DFT results

| formula | space group | system | method | remark | surface energy σ [J m⁻²] |
|---|---|---|---|---|---|
| (100)-oriented LaSe2 surface | P21/c, monoclinic | - | DFT-r2SCAN | - | 0.50 |
| Li2BiCo3O8 | R-3m | (11-23) surface, no spin | r²SCAN+U | may be polar | 1.65 |
| Cd2SiTe4 | I-4 | (101) surface | r²SCAN+rVV10 | may be polar | 0.55 |
| (111)-oriented Nb3Fe20B6 surface | Fm-3m, cubic | - | DFT-r2SCAN | - | 2.44 |
| (001)-oriented Nb5Bi surface | P42/mmc, tetragonal | - | DFT-r2SCAN | - | 1.67 |
| (11-20)-oriented Fe4Co8GaSi3 surface | R-3m, rhombohedral | - | DFT-r2SCAN | - | 2.36 |
| (041)-oriented KZnScTe3 surface | Cmcm, orthorhombic | - | r²SCAN+rVV10 | - | 0.41 |
| Hg8In | C2/m | (021) surface | r²SCAN+rVV10 | perhaps lowered by a distortion | 0.49 |
| (11-1)-oriented YZn11Al surface | C2/m, monoclinic | - | DFT-r2SCAN | - | 1.01 |
| (111)-oriented Sr5Rh6O18 surface | Im-3, cubic | - | DFT-r2SCAN | perhaps lowered by a distortion | 0.97 |
| (001)-oriented AgCuCdSnS4 surface | I-4, tetragonal | - | DFT-r2SCAN | - | 0.46 |
| (01-18)-oriented NaSn2As2 surface | R-3m, rhombohedral | - | r²SCAN+rVV10 | - | 0.60 |
| (010)-oriented LaCu2In2 surface | C2/m, monoclinic | - | DFT-PBEsol | - | 1.16 |
| Hf7ZrO16 | P-1 | (101) surface | DFT-r2SCAN | - | 1.50 |
| ScNb3O9 | P21/m | (11-1) surface | DFT-r2SCAN | - | 0.93 |
| BaCa2P2 | P-3m1 | (10-11) surface | r²SCAN+rVV10 | - | 0.61 |
| (0001)-oriented Ti4AlC3 surface | P63/mmc, hexagonal | - | DFT-r2SCAN | - | 2.13 |
| (100)-oriented LiHgI3 surface | Cmc21, orthorhombic | - | r²SCAN+rVV10 | - | 0.20 |
| (01-15)-oriented AgHf4N3 surface | R-3m, rhombohedral | - | DFT-r2SCAN | - | 1.84 |
| (01-1)-oriented PbAu2F8 surface | P-1, triclinic | - | r²SCAN+rVV10 | - | 0.21 |
| (001)-oriented perovskite YScO3 surface | - | - | DFT-r2SCAN | - | 1.50 |
| (015)-oriented Sr3Ga8 surface | Immm, orthorhombic | - | DFT-r2SCAN | - | 0.85 |
| (211)-oriented La3MgN surface | Pm-3m, cubic | - | DFT-PBEsol | - | 0.96 |
| (01-12)-oriented In3GaO6 surface | R3, rhombohedral | - | r²SCAN+rVV10 | - | 1.57 |